a-InGaZnO (In:Ga:Zn = 1:1:2), In atom (neighbours O at 2.04, 2.06, 2.06 and 2.11 Å; nearest metal Zn at 2.91 Å; 5.27 Å from the defect) at an O vacancy with one H 4.3 Å away (charge 0; as H on metal; the missing O was bonded to 2 In and 2 Zn; the metals nearest to the vacant site are Zn at 1.9 Å, In at 2.1 Å, Zn at 2.2 Å, Zn at 2.6 Å and Zn at 3.2 Å) / DFT (r2SCAN) (remark: not checked against measurements; a learned potential made the glass; it may ionize in a larger cell; this method's Ga and In couplings were 30 to 70% too small in two measured radicals; the isotropic part lacks core polarization; this form is never the stable one in HSE06) / Fermi contact term for ¹¹⁵In: 93.7 MHz / ¹¹⁵In HFCC (smallest-magnitude principal component): 92.6 MHz / ¹¹⁵In HFCC (intermediate-magnitude principal component): 93.0 MHz / ¹¹⁵In hyperfine coupling tensor principal component (largest in magnitude): 95.5 MHz
a-InGaZnO₄ (cooling rate 270 K/ps), In atom (neighbours O at 2.09, 2.13, 2.17, 2.32 and 2.44 Å; H at 1.79 Å; nearest metal Ga at 2.98 Å; 1.79 Å from the defect) at an O vacancy holding one H (charge 0; as H on metal; the missing O was bonded to 2 In and 1 Ga; nearest metals Ga at 1.9 Å, In at 2.3 Å, Zn at 2.7 Å, In at 2.7 Å and In at 3.6 Å) / DFT (r2SCAN) (remark: not checked against measurements; a learned potential made the glass; it may ionize in a larger cell; this method's Ga and In couplings were 30 to 70% too small in two measured radicals; the isotropic part lacks core polarization; this form is never the stable one in HSE06) / Fermi contact term for ¹¹⁵In: 62.0 MHz / ¹¹⁵In HFCC (smallest-magnitude principal component): 55.1 MHz / ¹¹⁵In HFCC (intermediate-magnitude principal component): 56.6 MHz / ¹¹⁵In hyperfine coupling tensor principal component (largest in magnitude): 74.4 MHz
amorphous In-Ga oxide (In:Ga = 1:5), In atom (neighbours O at 2.05, 2.07, 2.10, 2.16 and 2.18 Å; nearest metal Ga at 2.99 Å; 4.82 Å from the defect) at an O vacancy (charge +1; the missing O was bonded to 3 Ga; nearest metals Ga at 1.9 Å, Ga at 2.0 Å, Ga at 2.4 Å, Ga at 2.9 Å and In at 3.7 Å) / LAK on r2SCAN geometries (remark: not checked against measurements; a learned potential made the glass; the isotropic part lacks core polarization; this form is never the stable one in HSE06) / Fermi contact term for ¹¹⁵In: 43.9 MHz / ¹¹⁵In HFCC (smallest-magnitude principal component): 41.1 MHz / ¹¹⁵In HFCC (intermediate-magnitude principal component): 41.6 MHz / ¹¹⁵In hyperfine coupling tensor principal component (largest in magnitude): 49.0 MHz
amorphous In-Ga mixed oxide with a molar In-to-Ga ratio of 1:2, In atom (neighbours O at 2.02, 2.10, 2.10 and 2.55 Å; H at 1.84 Å; nearest metal Ga at 2.99 Å; 1.84 Å from the defect) at an O vacancy holding one H (charge 0; as H on metal; the missing O was bonded to 2 In and 2 Ga; nearest metals Ga at 1.8 Å, In at 2.0 Å, In at 2.3 Å, Ga at 2.5 Å and Ga at 3.7 Å) / HSE06 on r2SCAN geometries (remark: not checked against measurements; a learned potential made the glass; it may ionize in a larger cell; this method's Ga and In couplings were 30 to 70% too small in two measured radicals; the isotropic part lacks core polarization; this form is never the stable one in HSE06) / Fermi contact term for ¹¹⁵In: 258 MHz / ¹¹⁵In HFCC (smallest-magnitude principal component): 236 MHz / ¹¹⁵In HFCC (intermediate-magnitude principal component): 238 MHz / ¹¹⁵In hyperfine coupling tensor principal component (largest in magnitude): 300 MHz
a-InGaZnO (In:Ga:Zn = 2:1:1), In atom (neighbours O at 2.03, 2.07, 2.12, 2.15 and 2.16 Å; nearest metal In at 3.14 Å; 4.92 Å from the defect) at an O vacancy with one H 3.2 Å away (charge 0; as H on metal; the missing O was bonded to 2 Ga and 1 Zn; the metals nearest to the vacant site are Ga at 1.8 Å, In at 1.9 Å, Zn at 1.9 Å, Ga at 3.2 Å and Ga at 3.3 Å) / HSE06 on r2SCAN geometries (remark: not checked against measurements; a learned potential made the glass; this method's Ga and In couplings were 30 to 70% too small in two measured radicals; the isotropic part lacks core polarization; this form is never the stable one in HSE06) / Fermi contact term for ¹¹⁵In: 83.0 MHz / ¹¹⁵In HFCC (smallest-magnitude principal component): 81.0 MHz / ¹¹⁵In HFCC (intermediate-magnitude principal component): 81.0 MHz / ¹¹⁵In hyperfine coupling tensor principal component (largest in magnitude): 87.0 MHz
amorphous In-Ga oxide (In:Ga = 1:1), In atom (neighbours O at 2.06, 2.08, 2.09, 2.13 and 2.18 Å; nearest metal Ga at 3.00 Å; 5.25 Å from the defect) at an O vacancy holding one H (charge 0; as H on metal; the missing O was bonded to 1 In and 2 Ga; nearest metals Ga at 1.8 Å, In at 2.1 Å, Ga at 2.8 Å, In at 3.5 Å and Ga at 3.7 Å) / HSE06 on r2SCAN geometries (remark: not checked against measurements; a learned potential made the glass; it may ionize in a larger cell; this method's Ga and In couplings were 30 to 70% too small in two measured radicals; the isotropic part lacks core polarization; this form is never the stable one in HSE06) / Fermi contact term for ¹¹⁵In: 84.0 MHz / ¹¹⁵In HFCC (smallest-magnitude principal component): 82.0 MHz / ¹¹⁵In HFCC (intermediate-magnitude principal component): 83.0 MHz / ¹¹⁵In hyperfine coupling tensor principal component (largest in magnitude): 87.0 MHz
amorphous In-Ga-Zn oxide (In:Ga:Zn = 1:2:1), In atom (neighbours O at 2.09, 2.15, 2.21 and 2.32 Å; nearest metal Zn at 2.86 Å; 1.78 Å from the defect) with the most spin in its sphere at an O vacancy with one H 3.4 Å away (charge 0; as H on metal; the missing O was bonded to 1 In, 2 Ga and 1 Zn; the metals nearest to the vacant site are In at 1.8 Å, Zn at 2.0 Å, Ga at 2.5 Å, Ga at 3.2 Å and Ga at 3.3 Å) / HSE06 on r2SCAN geometries (remark: not checked against measurements; a learned potential made the glass; this method's Ga and In couplings were 30 to 70% too small in two measured radicals; the isotropic part lacks core polarization; this form is never the stable one in HSE06) / Fermi contact term for ¹¹⁵In: 5349 MHz / ¹¹⁵In HFCC (smallest-magnitude principal component): 5234 MHz / ¹¹⁵In HFCC (intermediate-magnitude principal component): 5237 MHz / ¹¹⁵In hyperfine coupling tensor principal component (largest in magnitude): 5576 MHz
amorphous In-Ga-Zn oxide (In:Ga:Zn = 3:1:1), In atom (neighbours O at 2.07, 2.08, 2.09 and 2.33 Å; nearest metal Ga at 2.94 Å; 2.96 Å from the defect) at an O vacancy holding one H (charge 0; as H on metal; the missing O was bonded to 1 In and 3 Zn; nearest metals Zn at 2.0 Å, Zn at 2.0 Å, In at 2.2 Å, Zn at 2.8 Å and In at 3.0 Å) / LAK on r2SCAN geometries (remark: not checked against measurements; a learned potential made the glass; it may ionize in a larger cell; the isotropic part lacks core polarization; this form is never the stable one in HSE06) / Fermi contact term for ¹¹⁵In: 2124 MHz / ¹¹⁵In HFCC (smallest-magnitude principal component): 2071 MHz / ¹¹⁵In HFCC (intermediate-magnitude principal component): 2077 MHz / ¹¹⁵In hyperfine coupling tensor principal component (largest in magnitude): 2224 MHz